DFT results

Q: What does r²SCAN+U give for Rb2Pu(PO4)2 (space group P-3)?
A: The energy above the convex hull is 0.0 meV per atom and the volumetric mass density is 4.20 g/cm3.